DFT results

La<sub>2</sub>Rh<sub>3</sub>Cd (#166), with the lattice vectors of La<sub>2</sub>Rh<sub>3</sub>Zn / DFT-r2SCAN / elastic modulus C<sub>33</sub>: 286.7 GPa / elastic modulus C<sub>44</sub>: 41.99 GPa / Hill-averaged Poisson ratio: 0.359 / polycrystalline longitudinal elastic wave velocity v<sub>l</sub>: 4.528 km s⁻¹ / speed of sound (shear waves, polycrystal): 2.126 km s⁻¹ / Debye temperature Θ<sub>D</sub> from the average sound velocity: 267.4 K
ZrVSb (I4/mmm) / DFT-PBEsol / elastic modulus C<sub>33</sub>: 236.1 GPa / elastic modulus C<sub>44</sub>: 40.93 GPa / Hill-averaged Poisson ratio: 0.337 / polycrystalline longitudinal elastic wave velocity v<sub>l</sub>: 5.164 km s⁻¹ / speed of sound (shear waves, polycrystal): 2.562 km s⁻¹ / Debye temperature Θ<sub>D</sub> from the average sound velocity: 321.0 K
LiTaO<sub>2</sub> (#160) / DFT-PBEsol / elastic modulus C<sub>33</sub>: 271.4 GPa / elastic modulus C<sub>44</sub>: 32.56 GPa / Hill-averaged Poisson ratio: 0.274
Yb6O6SeS2 (P-31m) / DFT-PBEsol / elastic modulus C<sub>33</sub>: 231.7 GPa / elastic modulus C<sub>44</sub>: 89.26 GPa / Hill-averaged Poisson ratio: 0.266 / polycrystalline longitudinal elastic wave velocity v<sub>l</sub>: 5.085 km s⁻¹ / speed of sound (shear waves, polycrystal): 2.871 km s⁻¹ / Debye temperature Θ<sub>D</sub> from the average sound velocity: 382.8 K
Pt<sub>8</sub>Li (#139), with the lattice vectors of Pt<sub>8</sub>Cu / DFT-r2SCAN / elastic modulus C<sub>33</sub>: 319.5 GPa / elastic modulus C<sub>44</sub>: 110.9 GPa / Hill-averaged Poisson ratio: 0.328 / polycrystalline longitudinal elastic wave velocity v<sub>l</sub>: 4.280 km s⁻¹ / speed of sound (shear waves, polycrystal): 2.164 km s⁻¹ / Debye temperature Θ<sub>D</sub> from the average sound velocity: 293.4 K
LaH<sub>2</sub>I (#166) / rev-vdW-DF2 / elastic modulus C<sub>33</sub>: 39.57 GPa / elastic modulus C<sub>44</sub>: 9.48 GPa / Hill-averaged Poisson ratio: 0.241
NaScSn<sub>2</sub>O<sub>6</sub> (#146) / DFT-PBEsol / elastic modulus C<sub>33</sub>: 213.3 GPa / elastic modulus C<sub>44</sub>: 73.44 GPa / Hill-averaged Poisson ratio: 0.291 / polycrystalline longitudinal elastic wave velocity v<sub>l</sub>: 6.634 km s⁻¹ / speed of sound (shear waves, polycrystal): 3.600 km s⁻¹ / Debye temperature Θ<sub>D</sub> from the average sound velocity: 520.6 K
MgMnCo2 (R-3m) / DFT-PBEsol (remark: doubtful) / elastic modulus C<sub>33</sub>: 294.1 GPa / elastic modulus C<sub>44</sub>: 61.51 GPa / Γ-point frequency of the computational cell's topmost phonon branch: 377.5 cm^-1 / maximum local spin moment: 2.790 Bohr magnetons / Hill-averaged Poisson ratio: 0.296 / polycrystalline longitudinal elastic wave velocity v<sub>l</sub>: 5.962 km s⁻¹
Pt5Zn (P4/mmm) / DFT-PBEsol / elastic modulus C<sub>33</sub>: 315.9 GPa / elastic modulus C<sub>44</sub>: 79.71 GPa / Hill-averaged Poisson ratio: 0.377 / polycrystalline longitudinal elastic wave velocity v<sub>l</sub>: 4.217 km s⁻¹ / speed of sound (shear waves, polycrystal): 1.873 km s⁻¹ / Debye temperature Θ<sub>D</sub> from the average sound velocity: 257.0 K
Ga<sub>3</sub>AsBi<sub>2</sub> (#123) / DFT-PBEsol / elastic modulus C<sub>33</sub>: 69.50 GPa / elastic modulus C<sub>44</sub>: 20.35 GPa / Hill-averaged Poisson ratio: 0.354 / polycrystalline longitudinal elastic wave velocity v<sub>l</sub>: 3.119 km s⁻¹ / speed of sound (shear waves, polycrystal): 1.482 km s⁻¹ / Debye temperature Θ<sub>D</sub> from the average sound velocity: 176.1 K
LaKF<sub>4</sub> (#123), with the lattice vectors of LaAgF<sub>4</sub> / DFT-PBEsol / elastic modulus C<sub>33</sub>: 102.7 GPa / elastic modulus C<sub>44</sub>: 25.76 GPa / Hill-averaged Poisson ratio: 0.328 / polycrystalline longitudinal elastic wave velocity v<sub>l</sub>: 5.275 km s⁻¹ / speed of sound (shear waves, polycrystal): 2.671 km s⁻¹ / Debye temperature Θ<sub>D</sub> from the average sound velocity: 356.9 K
Sb<sub>6</sub>TeO<sub>12</sub> (#148) / DFT-PBEsol / elastic modulus C<sub>33</sub>: 135.3 GPa / elastic modulus C<sub>44</sub>: 16.02 GPa / Hill-averaged Poisson ratio: 0.296 / polycrystalline longitudinal elastic wave velocity v<sub>l</sub>: 2.983 km s⁻¹ / speed of sound (shear waves, polycrystal): 1.604 km s⁻¹ / Debye temperature Θ<sub>D</sub> from the average sound velocity: 213.0 K
Ta8Ru3Cu (P4/mmm) / DFT-r2SCAN / elastic modulus C<sub>33</sub>: 324.1 GPa / elastic modulus C<sub>44</sub>: 105.7 GPa / Hill-averaged Poisson ratio: 0.370
Li3PtPd8 (R-3m) / DFT-PBEsol / elastic modulus C<sub>33</sub>: 254.0 GPa / elastic modulus C<sub>44</sub>: 25.63 GPa / Hill-averaged Poisson ratio: 0.346 / polycrystalline longitudinal elastic wave velocity v<sub>l</sub>: 4.512 km s⁻¹ / speed of sound (shear waves, polycrystal): 2.190 km s⁻¹ / Debye temperature Θ<sub>D</sub> from the average sound velocity: 287.9 K
ordered Zr<sub>1.5</sub>Ti<sub>0.5</sub>CGa (#156), with the lattice vectors of Zr<sub>3</sub>TiC<sub>2</sub>Sn<sub>2</sub> / DFT-PBEsol / elastic modulus C<sub>33</sub>: 182.2 GPa / elastic modulus C<sub>44</sub>: 70.65 GPa / Hill-averaged Poisson ratio: 0.180 / polycrystalline longitudinal elastic wave velocity v<sub>l</sub>: 5.959 km s⁻¹ / speed of sound (shear waves, polycrystal): 3.722 km s⁻¹ / Debye temperature Θ<sub>D</sub> from the average sound velocity: 476.4 K
Ca2Zn2GeSn (P-6m2) / DFT-r2SCAN / elastic modulus C<sub>33</sub>: 56.18 GPa / elastic modulus C<sub>44</sub>: 33.84 GPa / Hill-averaged Poisson ratio: 0.201 / polycrystalline longitudinal elastic wave velocity v<sub>l</sub>: 4.604 km s⁻¹ / speed of sound (shear waves, polycrystal): 2.816 km s⁻¹ / Debye temperature Θ<sub>D</sub> from the average sound velocity: 323.6 K